First-principles data

We ran HSE06 on the TaVSi (100) surface (space group P4/nmm) (15.8 Å thick film) and found that its electron work function is 4.32 eV.
We ran LDA on the neutral phosphorus vacancy (site 1 of 4) in InAlPSb (space group Cm) (32 atoms per supercell, pure elements as reference) (remark: doubtful: it includes the strain energy of another functional's geometry) and found that its defect formation enthalpy ΔHf is 2.28 eV.